DFT results

non-crystalline InGaZnO4 formed by cooling at 270 kelvin per picosecond, O atom (of those within 4 Å) whose 1s level changes most at an O vacancy holding one H (charge -1; with two electrons trapped on metals) / HSE06 ΔSCF on r2SCAN geometries (remark: not checked against measurements; a learned potential made the glass; without the cell's charged background, about 0.2 eV higher per unit of positive charge; most sites may ionize in a larger cell; some sites aren't minima in HSE06; most sites include a lasting rearrangement of the glass; most sites are probably less stable than at charge +1) / core-level O 1s binding-energy shift (relative to its element's mean in the defect-free film, mean over 22 sites): -0.36 eV / core-level O 1s binding-energy shift (relative to its element's mean in the defect-free film, lowest of 22 sites): -1.59 eV / core-level O 1s binding-energy shift (relative to its element's mean in the defect-free film, highest of 22 sites): 0.81 eV / core-level O 1s binding-energy shift (relative to its element's mean in the defect-free film, mean over the 3 sites where it's bonded to 1 In and 2 Ga): -0.06 eV / core-level O 1s binding-energy shift (relative to its element's mean in the defect-free film, mean over the 3 sites where it's bonded to 1 In, 1 Ga and 1 Zn): -0.38 eV